La2Th in Immm by r2SCAN+rVV10 -> density ρ 8.37 g cm⁻³, energy above the convex hull of competing phases 50 meV/atom, E_coh 4.89 eV atom⁻¹, Fermi-level density of states 1.72 per eV per atom
CuSSeY in Pnma by r2SCAN meta-GGA -> density ρ 4.94 g cm⁻³, E_coh 4.89 eV atom⁻¹